compound & space group & system & functional & remark & result \\
\hline
gas-phase dissociative electron attachment e⁻ + MoCp(CO)2 → Mo(CO)2 + Cp⁻ & - & - & B2GP-PLYP-D3(BJ)//ωB97X-D3(BJ) & not checked against measurements; a ground state's spin is unsure & thermochemical threshold Eth(0 K) 2.78 eV \\
gaseous MgMe(NH2) & - & name: amido(methyl)magnesium & B2GP-PLYP-D3(BJ)//ωB97X-D3(BJ) & not checked against measurements & ionisation energy (vertical) 8.63 eV; adiabatic ionisation potential (AIP) 8.34 eV \\
alpha-quartz SiO2 & P3221 & F on O's site next to interstitial F, charge 0, C1 symmetry, atom: the defect's F with the longer distance to its nearest Si, with 1 Si as neighbours & DFT-r2SCAN & - & Einstein wavenumber ν̃_E in the stiffest direction with the remaining atoms held fixed 693 cm^-1; ν̃_E (intermediate-stiffness axis, all other atoms fixed) 258 cm^-1; Einstein-oscillator wavenumber ν̃_E for one atom vibrating along its axis of smallest force constant in an otherwise rigid lattice 235 cm^-1 \\
aqueous-phase Si–O bond scission by HF + H3O⁺ in the SiO2 model cluster Si(OSiH3)3-OSiH3 & - & associative mechanism, 3 additional explicit waters, preformed etchant complex at 1 mol/L & ωB97M-V/SMD//B3LYP-D4 & this method missed its lab check & ΔG‡ at 25 °C (maximum rise in G from the reactants or any prior minimum) 74.0 kJ mol⁻¹; log10 of the Eyring rate constant per bond (s⁻¹) at 25 °C and 1 M preassociated etchant -0.2 \\
the gas-phase dissociative ionization e⁻ + MoCp2Me → MoCp2 + CH3⁺ + 2 e⁻ & - & - & r2SCAN-D4//ωB97X-D3(BJ) & not checked against measurements & thermochemical threshold Eth(0 K) 11.82 eV \\
tetragonal Hf2Si & I4/mcm, no. 140 & single Hf self-diffusion hop by the vacancy mechanism, 3.11 Å hop along (0.19, -0.19, -0.5) in fractional coordinates & r2SCAN + a wind-force scattering model & this method missed its lab check; its sign is often wrong in transition metals & electromigration wind-force coefficient K, Z*_wind × ρ, with j parallel to the jump vector (negative = force in the direction of electron flow) 405 μΩ-cm; product of resistivity and wind effective charge number, K, current along the c axis (negative if the atom is pushed with the electrons) 143 μΩ-cm; electron wind force coefficient K, ρZ*_wind, for I ⊥ c axis (negative if the atom is driven along the electron flow) 991 μΩ-cm \\
3C-SiC & F-43m, no. 216 & B interstitial (B(i)), q = +3 & DFT-r2SCAN & - & onsite force constant Φii of the boron atom along any direction 11.6 eV/Å² \\
CuAl2 & I4/mcm & interstitial I, under 1 bar of I2, if no compound forms & PBEsol on rescaled r2SCAN geometries & not checked against measurements; the small cell strains the interstitial, raising its energy & common logarithm of the equilibrium I-to-host atom ratio in solid solution at 100 °C -57.6; common logarithm of the equilibrium I-to-host atom ratio in solid solution at 400 °C -33.8; common logarithm of the equilibrium I-to-host atom ratio in solid solution at 800 °C -22.7 \\
clean Si-Co-Si trilayer-terminated CoSi2(111) & - & surface Si atom (bonded to 3 Co, and to N of the adsorbate; 0.2 Å above the adsorbate-free surface's top heavy atom) beside intact adsorbed SiH2(NHtBu)2, coverage = 0.91/nm2 & PBEsol ΔSCF on r2SCAN+rVV10 geometries & its lab check passed, but had no case like this; at best metastable, as a reacted form is lower & BE(Si 2p3/2) relative to the Fermi edge with single-line experimental calibration 99.58 eV; silicon 2p3/2 core-electron binding energy shift (ΔCEBE) from the same level in the substrate 0.00 eV \\
clean (100)-oriented TiN surface & - & reaction Ru(dmbd)(CO)3 → Ru(dmbd)(CO)2* + CO* (Ru(dmbd)(CO)3 = tricarbonyl(2,3-dimethylbutadiene)ruthenium) at a full inhibitor layer of butanethiol (bound by BuSH → C4H9S* + ½ H2; 5.6 per nm²), less one molecule per cell,, 1.78 nm² surface unit cell & optB88-vdW//r2SCAN+rVV10 & not checked against measurements; a spectator ligand has slipped on or left its metal; from a constrained structure, not a true saddle; other bonds change too; the inhibitors move aside, over an unknown barrier; the reference layer relaxed to a lower form & transition-state energy relative to the separated reactants 2.10 eV; change in transition-state energy on inhibition, inhibited minus uninhibited, most favourable site on each surface 2.94 eV \\
non-crystalline In-Zn oxide of metal composition In:Zn = 2:1 & - & In atom (neighbours O at 2.12, 2.17, 2.17, 2.20, 2.21 and 2.24 Å; nearest metal Zn at 3.02 Å), defect-free, melt-quenched sample 1 & LAK ΔSCF on r2SCAN geometries & not checked against measurements; a learned potential made the glass & ΔBE(In 3d) relative to the In mean in the defect-free film -0.26 eV \\
P63mc 4H-SiC with 2.08% B occupancy of the C sublattice (1.0×10²¹ cm⁻³) & - & ordered neutral k-site dopants, 4 Si neighbors, undoped-host lattice (r2SCAN), site sym. 3m, w/o SOC & LAK on r2SCAN geometries & not checked against measurements; another form is close in energy, and other methods may prefer it & energy shift of the top of the valence band on doping, with the cores of the host atoms lined up 0.217 eV; unfolded spectral weight of the valence band maximum 74 %; proportion of the VBM wavefunction residing on B 11 %; valence band edge spin splitting (minority minus majority) 0.039 eV; ΔE_CBM (doped minus undoped, host cores aligned) 0.068 eV; CBM spectral weight 99 % \\
2H-MoS2 & - & O–O defect pair (OS–OS), 2H polytype, at the measured lattice, charge 0, atom: O with 3 Mo at 2.06 Å and 1 O at 2.35 Å, part of the defect & HSE06 ΔSCF on r2SCAN geometries & such values missed their lab check & O 1s BE shift referenced to the oxygen-on-sulfur defect with charge 0 -0.01 eV \\
O-vacancy defect in an a-In-Zn-O film composition of In:Zn = 5:1 (atomic) & - & simulation cell of 174 atoms, sample ID 7, Fermi level at the conduction band bottom, energies vs. ½O2 & DFT-HSE06 & a learned potential made the glass; not checked against measurements; the highest saddle's energy is only estimated; corrected for the glass's own relaxation & combined formation (lowest) and long-range migration energy, E_f + Eb, in the +2 charge state 1.71 eV \\
Ir(111) (clean surface) & - & Cl atom (bonded to 3 Ir of the surface) of reacted SiMe3Cl (split into C3H9Si (on Ir) and Cl (on Ir)), coverage = 0.98/nm2 & RPBE ΔSCF on r2SCAN+rVV10 geometries & its lab check passed, but had no case like this; other products may be lower & BE(Cl 2p3/2) relative to the Fermi edge with single-line experimental calibration 198.86 eV \\
amorphous phase of In-Ga-Zn-O with 1:3:2 cation stoichiometry & - & 12 In atoms, defect-free, melt-quenched sample 3 & r2SCAN with semicore states & such values missed their lab check, which had only other elements; a learned potential made the glass & mean absolute C_Q(¹¹⁵In) (all sites) 194 MHz; average absolute ¹¹⁵In NQCC (C_Q) across the 6 sites bonded to 5 O atoms 215 MHz; average absolute ¹¹⁵In NQCC (C_Q) across the 6 sites bonded to 6 O atoms 173 MHz \\